Simulation summary

Rb2PdF3Br (Amm2), (110) surface, 5.4 Å film | hybrid DFT (HSE06) (remark: doubtful: the cells may differ in a second way, such as a distortion that only some of them made, so their differences needn't come from the stated change) | specific surface energy 0.2 J m-2
rhombohedral trinickel diselenide, (10-10) facet, 8.6 Å thick | MS1 (remark: doubtful: it includes the strain energy of another functional's geometry) | specific surface energy 0.9 J m-2
Ru4Rh3 (P63/m), (0001) surface, 4.3 Å film | DFT (r2SCAN) | specific surface energy 2.5 J m-2
Pd4Au3Sn2 (C2/m), (010) facet, 8.3 Å thick | DFT (r2SCAN) | specific surface energy 1.1 J m-2
CoNi3Si4 (Pmc21), (010) surface, 11.3 Å film | DFT (PBEsol) | specific surface energy 3.0 J m-2
RuRh2 (I4/mmm), (001) facet, 11.3 Å thick | DFT (r2SCAN) | specific surface energy 2.5 J m-2
La2Zn6Ge3 (P-62m), (10-10) facet, 6.6 Å thick | DFT (r2SCAN) | specific surface energy 1.0 J m-2
B2 CaPd, (110) facet, 14.7 Å thick | vdW-DF-cx (remark: doubtful: it includes the strain energy of another functional's geometry) | specific surface energy 1.0 J m-2
Ti2CuAl (P21/m), (001) surface, 15.0 Å film | DFT (PBEsol) | specific surface energy 2.5 J m-2
InGaO2 (R-3m), (10-10) facet, 3.5 Å thick | DFT (r2SCAN) | specific surface energy 1.2 J m-2
ZrIrAs (P-62m), (10-10) facet, 22.7 Å thick | hybrid DFT (HSE06) (remark: doubtful: it includes the strain energy of another functional's geometry) | specific surface energy 1.8 J m-2
MgY2HfO6 (P2_1/c), (010) facet, 5.7 Å thick | hybrid DFT (HSE06) | specific surface energy 1.4 J m-2